We ran OFR2 on Zr(Ta)⁰ (site 2 of 2) in zirconium tantalum carbide ZrTa3C4 [I4/mmm] (pure-element reservoirs, 40-atom supercell) (remark: doubtful: it includes the strain energy of another functional's geometry) and found that its defect formation energy is -0.92 eV.
We ran r2SCAN+D3(BJ) on Va(Te)⁰ (site 2 of 2) in In2Li2STe3 [C2] (pure-element reservoirs, 32-atom supercell) (remark: doubtful: it includes the strain energy of another functional's geometry) and found that its defect formation energy is 2.19 eV.
When Ta(Cu)⁰ in rubidium copper tantalum sulfide Rb2CuTaS4 [Fddd] (pure-element reservoirs, 32-atom supercell) is calculated with r2SCAN+D3(BJ)-ATM (remark: doubtful: it includes the strain energy of another functional's geometry), the defect formation energy is 0.87 eV.
We ran HSE on Va(La)⁰ (site 1 of 7) in La13Zn2 intermetallic [P-1] (30-atom supercell, La-rich conditions) (remark: doubtful: it includes the strain energy of another functional's geometry) and found that its defect formation energy is 1.21 eV.